formula & case & theory & remark & result \\
\hline
unsaturated bond on a Si atom bonded to three N atoms, close to the interface of Si$_3$N$_4$ on the polar faces of Al$_{0.25}$Ga$_{0.75}$N & 1.0 Å into the amorphous Si3N4 from interface 2, the N face, (000-1), of Al0.25Ga0.75N against Si3N4, total charge 0, reaction: Si-H + HF → Si-F + H2 & HSE06 + transition-state theory with a kT/h prefactor & one path at one site in one model; not checked against measurements & log10 of the zero-point-corrected forward rate per second (at 125 °C) -10.7; log10 of the zero-point-corrected forward rate per second (at 400 °C) -0.8; log10 of the zero-point-corrected reverse rate per second (at 125 °C) -9.0; log10 of the zero-point-corrected reverse rate per second (at 400 °C) 0.2 \\
SiO$_2$/Si$_{0.75}$Ge$_{0.25}$(110) interface with the Si$_{0.75}$Ge$_{0.25}$ strained to Si & Si dangling bond (backed by three Si, a centre of the Pb family) near the interface, 0.7 Å into the Si0.75Ge0.25 from interface 2, total charge 0, reaction: Si-H + H2O → Si-OH + H2 & HSE06 + transition-state theory with a kT/h prefactor & one path at one site in one model; the bonds that change differ from those named; the reactants have a lower arrangement; not checked against measurements & log10 of the zero-point-corrected forward rate per second (at 125 °C) -1.8; log10 of the zero-point-corrected forward rate per second (at 400 °C) 4.5 \\